Computed values

When a free pair of neutral vanadium and cobalt atoms (energies in the center-of-mass system, classical scattering by the repulsive branch of the lowest state identified) is calculated with scalar-relativistic PBE0 (remark: not checked against measurements), the momentum-transfer cross section (at 100 eV) is 2.87 Å², the momentum-transfer cross section (at 300 eV) is 1.81 Å², the momentum-transfer cross section (at 1000 eV) is 0.998 Å² and the momentum-transfer cross section (at 3000 eV) is 0.520 Å².